DFT results

We ran hybrid DFT (HSE06) on a Si dangling bond (backed by three Si, a centre of the Pb family) near the interface of SiO2/Si(111) (1.1 Å into the Si from interface 1) (remark: one site in one model; this method failed its lab check) and found that its Fermi level above the amorphous SiO2 VBM at which charge states 0 and -1 have equal formation energy is 4.57 eV and its thermodynamic transition level (0/-1), energy below the conduction band minimum of amorphous SiO2 is 2.90 eV. We ran rev-vdW-DF2 on atomic N adlayer on Al/Rh-terminated RhAl(110) (1.01 nm² cell) (remark: the surface itself rearranges) and found that its work function at a coverage of 5.9 per nm² is 4.79 eV, its mean net charge per adsorbate from Bader analysis, coverage 5.9 per nm² is -1.73 e, its work function at a coverage of 7.9 per nm² is 4.63 eV, its mean net charge per adsorbate from Bader analysis, coverage 7.9 per nm² is -1.74 e, its work function at a coverage of 9.9 per nm² is 4.85 eV and its mean net charge per adsorbate from Bader analysis, coverage 9.9 per nm² is -1.71 e. When the reaction Mo(CH2CHCH2)2* → Mo(CH2CHCH2)(CH2CHCH)* + H* on Mo(110) is calculated with rev-vdW-DF2, the transition-state C–H bond length for the bond being broken is 1.68 Å, the ν‡ (magnitude of the imaginary frequency, fixed slab) is 975 1/cm, the net QTAIM charge on the adsorbate in the transition state is -2.15 e and the ZPE correction to Ea,fwd is -0.15 eV. We ran DFT (r2SCAN) on O-vacancy defect near the interface of an amorphous HfO2 film on amorphous InGa3Zn2O8 (0.1 Å into the amorphous HfO2 from interface 2, total charge +1, reaction: H in the O vacancy → the vacancy + H on a nearby anion) (remark: one path at one site in one model; not checked against measurements) and found that its barrier for the forward reaction is 1.43 eV.